Simulation summary

According to r2SCAN+rVV10, a free-standing (112) film of 8 cation layers cut from tetragonal (P42/nmc) HfO2 (indexed on a 3.6 × 3.6 × 5.2 Å cell, with 1 × (O replaced by NH) on each face per 36 Å² cell) (remark: not checked against measurements; the bare film is only metastable; it may have no barrier to the lower form; sensitive to the arrangement of H; only metastable) has a change in ionisation energy from the bare film (from the bulk band edge, mean of both faces) of 0.26 eV.